Simulation summary

Q: What does r2SCAN + T-matrix and Boltzmann transport give for the Mo(Zn) defect in zincite (ZnO) (q = +3, 1 unpaired spin, defect density 1e20 cm⁻³, without phonon-carrier scattering) (remark: this method missed its lab check on dopants that give free carriers; the defect's scattering is probably a little low; leaves out scattering by the defect's spin or reorientation)?
A: The κL (⊥ c, 300 K) is 22.6 W/(m·K) and the c-axis lattice thermal conductivity κL at 300 K is 21.4 W/(m·K).

Q: What does HSE06 (partly with r2SCAN force constants) + T-matrix and Boltzmann transport give for interstitial Ta in wurtzite GaN [P63mc] (charge +3, no free-carrier scattering, 1e20 defects/cm³) (remark: the same calculation in r2SCAN missed its lab check on dopants that give free carriers; the defect's scattering is probably a little low; rough, as a distortion around the defect is nearly unstable)?
A: The κL (⊥ c, 300 K) is 45.7 W/(m·K) and the c-axis lattice thermal conductivity κL at 300 K is 38.4 W/(m·K).

Task: estimate the PBEsol (partly with r2SCAN force constants) + T-matrix and Boltzmann transport result for Fe on Si's site in 3C-SiC [F-43m] (charge +2, 2 unpaired electrons, no free-carrier scattering, 1e20 defects/cm³) (remark: the same calculation in r2SCAN missed its lab check on dopants that give free carriers; the defect's scattering is probably a little low; leaves out scattering by the defect's spin or reorientation; may not be converged in the phonon mesh; from a small supercell, whose images affect the defect strongly).
Answer: phonon thermal conductivity at 300 K with mean free paths limited to 20 nm by boundary scattering 28.7 W/(m·K), phonon thermal conductivity at 300 K with mean free paths limited to 100 nm by boundary scattering 62.6 W/(m·K) and phonon thermal conductivity at 300 K with mean free paths limited to 1000 nm by boundary scattering 118 W/(m·K)

Q: What does HSE06 (partly with r2SCAN force constants) + T-matrix and Boltzmann transport give for Ir on Zn's site in ZnInGaO4 [R3m] (ordered model, charge +3, no free-carrier scattering, 1e20 defects/cm³, averaged over directions) (remark: the same calculation in r2SCAN missed its lab check on dopants that give free carriers; the real, disordered material conducts heat much less well)?
A: The LTC at 300 K with the defect modelled solely by its mass difference ΔM is 18.7 W/(m·K).

Q: What does r2SCAN + T-matrix and Boltzmann transport give for the Hf(Al) defect in B3 AlSb (charge state +1, free-carrier scattering neglected, defect concentration 1 × 10²⁰ cm⁻³) (remark: this method missed its lab check on dopants that give free carriers)?
A: The LTC at 300 K with the defect modelled solely by its mass difference ΔM is 26.7 W/(m·K).

Task: estimate the HSE06 (partly with r2SCAN force constants) + T-matrix and Boltzmann transport result for the Br(O) defect in beta-Ga₂O₃ [C2/m] (O site (CN = 3, two octahedral Ga neighbors), defect charge +1, defect density 1e20 cm^-3, carrier scattering of phonons excluded, mean over crystal directions) (remark: the same calculation in r2SCAN missed its lab check on dopants that give free carriers; the defect's scattering is probably a little low).
Answer: lattice thermal conductivity at 300 K with defect scattering from force-constant changes only 14.0 W/(m·K)

Q: What does HSE06 (partly with r2SCAN force constants) + T-matrix and Boltzmann transport give for the In(Zn) defect in zinc-blende ZnSe [F4̄3m] (charge state +1, free-carrier scattering neglected, defect concentration 1 × 10²⁰ cm⁻³) (remark: the same calculation in r2SCAN missed its lab check on dopants that give free carriers; the defect's scattering is probably a little low)?
A: The phonon thermal conductivity at 300 K with mean free paths limited to 20 nm by boundary scattering is 3.81 W/(m·K), the phonon thermal conductivity at 300 K with mean free paths limited to 100 nm by boundary scattering is 7.38 W/(m·K) and the phonon thermal conductivity at 300 K with mean free paths limited to 1000 nm by boundary scattering is 12.1 W/(m·K).

Q: What does r2SCAN + T-matrix and Boltzmann transport give for the Asᵢ defect in cubic InP [F4̄3m] (charge-neutral, 1 unpaired spin) (remark: this method missed its lab check; leaves out scattering by the defect's spin or reorientation; its structure depends on the supercell's size)?
A: The lattice thermal conductivity (LTC) with 1 × 10^17 defects/cm^3 at T = 300 K is 63.0 W/(m·K), the lattice thermal conductivity at 300 K for a defect concentration of 1 × 10¹⁸ cm⁻³ is 55.1 W/(m·K), the phononic thermal conductivity at 300 K with 1 × 10¹⁹ defects per cubic centimetre is 34.8 W/(m·K), the lattice heat conductivity for 1 × 10²⁰ defects per cubic centimetre at 300 K is 16.3 W/(m·K) and the lattice thermal conductivity κL (300 K, 1e21 defects/cm³) is 5.79 W/(m·K).

Q: What does r2SCAN + T-matrix and Boltzmann transport give for the Asᵢ defect in wurtzite AlN [P6₃mc] (neutral spin-1/2 center, direction-averaged) (remark: this method missed its lab check; leaves out scattering by the defect's spin or reorientation)?
A: The lattice thermal conductivity (LTC) with 1 × 10^17 defects/cm^3 at T = 300 K is 342 W/(m·K), the lattice thermal conductivity at 300 K for a defect concentration of 1 × 10¹⁸ cm⁻³ is 321 W/(m·K), the phononic thermal conductivity at 300 K with 1 × 10¹⁹ defects per cubic centimetre is 238 W/(m·K) and the lattice heat conductivity for 1 × 10²⁰ defects per cubic centimetre at 300 K is 101 W/(m·K).

Task: estimate the PBEsol (partly with r2SCAN force constants) + T-matrix and Boltzmann transport result for the O(Ge) defect in zinc-blende GeSi (ordered supercell, q = -1, 1 unpaired electron, off-site O (interstitial–vacancy-like), no phonon–carrier scattering, 1×10²⁰ cm⁻³) (remark: the same calculation in r2SCAN missed its lab check on dopants that give free carriers; leaves out scattering by the defect's spin or reorientation; from a small supercell, whose images affect the defect strongly; the real, disordered material conducts heat much less well; rough, as an atom is too loosely held to be harmonic; the force constants are rough).
Answer: LTC at 300 K with the defect modelled solely by its mass difference ΔM 76.5 W/(m·K) and lattice thermal conductivity at 300 K with defect scattering from force-constant changes only 26.0 W/(m·K)

Q: What does r2SCAN + T-matrix and Boltzmann transport give for Zr on In's site in wurtzite InN [P63mc] (charge +1, no free-carrier scattering, 1e20 defects/cm³, averaged over directions) (remark: this method missed its lab check on dopants that give free carriers; the defect's scattering is probably a little low)?
A: The lattice thermal conductivity at 300 K with defect scattering from force-constant changes only is 91.5 W/(m·K).

Task: estimate the r2SCAN + T-matrix and Boltzmann transport result for V on Si's site in beta-Si3N4 [P63/m] (charge +1, no free-carrier scattering, 1e20 defects/cm³, averaged over directions) (remark: this method missed its lab check on dopants that give free carriers; the defect's scattering is probably a little low; this method makes the pure crystal's conductivity far too high).
Answer: lattice thermal conductivity at 300 K with defect scattering from force-constant changes only 151 W/(m·K)

Q: What does r2SCAN + T-matrix and Boltzmann transport give for the Y(B) defect in zinc-blende BP (charge state +2, off-center Y, free-carrier scattering neglected) (remark: this method missed its lab check on dopants that give free carriers; rough, as its electronic state depends on the k-points; rough, as an atom is too loosely held to be harmonic; sensitive to a small gap between the defect's levels; its structure depends on the supercell's size)?
A: The lattice thermal conductivity (LTC) with 1 × 10^17 defects/cm^3 at T = 300 K is 465 W/(m·K), the lattice thermal conductivity at 300 K for a defect concentration of 1 × 10¹⁸ cm⁻³ is 422 W/(m·K), the phononic thermal conductivity at 300 K with 1 × 10¹⁹ defects per cubic centimetre is 280 W/(m·K) and the lattice heat conductivity for 1 × 10²⁰ defects per cubic centimetre at 300 K is 96.1 W/(m·K).

Task: estimate the HSE06 (partly with r2SCAN force constants) + T-matrix and Boltzmann transport result for the Bᵢ defect in cubic InAs [F4̄3m] (charge state +1, free-carrier scattering neglected, defect concentration 1 × 10²⁰ cm⁻³) (remark: the same calculation in r2SCAN missed its lab check on dopants that give free carriers; the defect's scattering is probably a little low; from a small supercell, whose images affect the defect strongly).
Answer: lattice thermal conductivity κL at 300 K with the defect modeled as a massless force-constant perturbation 11.8 W/(m·K)

Task: estimate the HSE06 (partly with r2SCAN force constants) + T-matrix and Boltzmann transport result for the Al(Zn) defect in cubic ZnTe (charge state +1, free-carrier scattering neglected, defect concentration 1 × 10²⁰ cm⁻³) (remark: the same calculation in r2SCAN missed its lab check on dopants that give free carriers; the defect's scattering is probably a little low).
Answer: lattice thermal conductivity at 300 K with defect scattering from force-constant changes only 16.9 W/(m·K)

Task: estimate the PBEsol (partly with r2SCAN force constants) + T-matrix and Boltzmann transport result for the C(O) defect in monoclinic ZrO₂ (orientation average for 1×10²⁰ defects per cm³ of charge -2 on 3-coordinated O sites, excluding phonon scattering by free carriers) (remark: the same calculation in r2SCAN missed its lab check on dopants that give free carriers; the host's anharmonic force constants fit less well than usual).
Answer: LTC at 300 K with the defect modelled solely by its mass difference ΔM 10.7 W/(m·K)